{"compound": "Pb2MgI6", "space_group": "P-31m", "method": "PET-OMAD-S+D3(BJ) (machine-learned potential)", "arithmetic mean of the Voigt and Reuss shear moduli [GPa]": 7.65, "VRH Young's modulus [GPa]": 20.16, "elastic stiffness c11 [GPa]": 32.35, "elastic stiffness c12 [GPa]": 12.73, "elastic stiffness c13 [GPa]": 12.49, "elastic stiffness c33 [GPa]": 27.29}
{"compound": "In5NAs4", "space_group": "Imm2", "method": "PBEsol", "lowest zone-centre optic mode frequency (negative when imaginary) [cm^-1]": 40.96}
{"compound": "ZrIr2Ga", "space_group": "I4/mmm", "method": "PBEsol", "remark": "without LO-TO splitting", "top zone-centre optical mode [cm^-1]": 236}
{"compound": "Y2In2GaN5", "space_group": "R-3m", "system": "(10-10) biaxial strain, ε∥ = -2.25%, ε⊥ = 0", "method": "r²SCAN", "energy difference ΔE with respect to the unstrained lattice [meV/atom]": 18.20, "half-trace of the in-plane stress tensor (compression negative) [GPa]": -10.76}
{"compound": "Hf2RhAu3", "space_group": "P4mm", "system": "-0.5% strain applied along the [110] axis", "method": "LDA", "volume per atom [Å^3/atom]": 17}
{"compound": "NaCdSb", "space_group": "P4/nmm", "method": "PBEsol", "volume per atom [Å^3/atom]": 27}
{"compound": "HfVCSi", "space_group": "Pmn21", "method": "PET-MAD-S 1.6 (machine-learned potential)", "bulk modulus B [GPa]": 155}
{"compound": "InS3", "space_group": "P1", "method": "M08-HX", "computed band-gap energy [eV]": 4.1}
{"compound": "Sn2GeSi", "space_group": "R3m", "method": "PBEsol", "computed band-gap energy [eV]": 0.0}
{"compound": "Tl2AgIrCl6", "space_group": "P-3m1", "method": "r²SCAN", "lowest zone-centre optic mode frequency (negative when imaginary) [cm^-1]": 32.38}
{"compound": "Mn6GaSn2Si3", "space_group": "Cmmm", "system": "16 GPa", "method": "PBEsol", "volume per atom [Å^3/atom]": 12}
{"compound": "MgCdZn3S5", "space_group": "R3m", "system": "-2% strain applied along the [1-100] axis", "method": "PBEsol", "remark": "without LO-TO splitting", "top zone-centre optical mode [cm^-1]": 392}
{"compound": "CuIn3Sb2Te2", "space_group": "P-4m2", "method": "PBEsol", "remark": "without LO-TO splitting", "top zone-centre optical mode [cm^-1]": 182}
{"compound": "FrInS2", "space_group": "C2/c", "method": "HSE06", "remark": "doubtful: it relaxed to a cell whose proportions differ from the given one's by over 8%", "computed band-gap energy [eV]": 3.4}
{"compound": "Ba2LuPO6", "space_group": "Fm-3m", "method": "PET-MAD-S 1.6 (machine-learned potential)", "remark": "without LO-TO splitting", "top zone-centre optical mode [cm^-1]": 758}
{"compound": "YHBr2", "space_group": "P63/mmc", "system": "under biaxial strain of -1.2% in the (0001) plane", "method": "HSE06+D3", "volume per atom [Å^3/atom]": 22}